rhombohedral Ga₂N₂Sr in R-3m, no. 166 was studied in HSE06, where its Nv*K* for holes (HSE06) equals 2.0, its HSE06 hole effective mass along the lightest direction equals 0.14 m0, its HSE06 hole effective mass along the heaviest direction equals 1.18 m0, its HSE06 minimum direct VB1–VB2 splitting near the VBM equals 1.31 eV, its assured p-type complexity factor at the HSE06 level equals 2.0 and its assured valence-band density of states effective mass at the HSE06 level equals 0.55 m0.
tetragonal HgTe₄Zn₃ in I-42m, no. 121 (carriers: both) was studied in HSE06, where its Nv*K* for holes (HSE06) equals 1.1, its assured p-type complexity factor at the HSE06 level equals 1.1, its HSE06 minimum direct VB1–VB2 splitting near the VBM equals 0.04 eV and its average effective mass of the heavier carrier (HSE06) equals 0.45 m0.
tetragonal Be₂GeP₄Sn in I-4, no. 82 was studied in HSE06, where its Nv*K* for holes (HSE06) equals 1.2, its HSE06 hole effective mass along the lightest direction equals 0.39 m0, its HSE06 hole effective mass along the heaviest direction equals 0.44 m0, its HSE06 minimum direct VB1–VB2 splitting near the VBM equals 0.06 eV, its assured p-type complexity factor at the HSE06 level equals 1.2 and its assured valence-band density of states effective mass at the HSE06 level equals 0.46 m0.
CaSn2(OH)6 in R-3 was studied in HSE06, where its Nv*K* for holes (HSE06) equals 1.8, its HSE06 hole effective mass along the lightest direction equals 0.87 m0, its HSE06 hole effective mass along the heaviest direction equals 1.56 m0, its HSE06 minimum direct VB1–VB2 splitting near the VBM equals 0.02 eV, its assured p-type complexity factor at the HSE06 level equals 1.8 and its assured valence-band density of states effective mass at the HSE06 level equals 1.84 m0.